Calculated properties

Calculations on orthorhombic TiCu₄Al in Cmmm, No. 65 with DFT-HSE06 yield a density of states within about 0.4 eV of the Fermi level of 0.217 states/eV per atom.